First-principles data

MgNi6Ga (#123) / DFT (PBEsol) / lowest optical phonon at the zone centre (negative if imaginary) 140.7 cm⁻¹